[HSE06] Cs1 I6 In1 Tl1 Y1 [R3, #146] (remark: doubtful: it includes the strain energy of another functional's geometry): excess enthalpy over a mechanical mixture of R3 CsYTl2I6 and R3 CsYIn2I6 = -0.422 meV per atom